First-principles data

compound  functional  remark  result
film of Ba3P4(010) on MgO(100), fit 2  r²SCAN+rVV10  -  ideal work of separation (W_sep) 0.422 J m⁻²; smallest cross-interface atomic separation 2.83 Å; interface dipole potential -0.141 eV
film of Nb(100) on YbHg(100)  r²SCAN+rVV10  -  ideal work of separation (W_sep) 2.63 J m⁻²; smallest cross-interface atomic separation 2.78 Å; work function difference (film minus the substrate) -0.388 eV
P63/mmc C(0001) on R-3m Ba3P2O8(0001)  r²SCAN+rVV10  this method failed a lab check: work of separation  ideal work of separation (W_sep) 0.343 J m⁻²
film of NdSe(100) on RbLuSe2(0001)  r²SCAN+rVV10  this method failed a lab check: work of separation  ideal work of separation (W_sep) 0.194 J m⁻²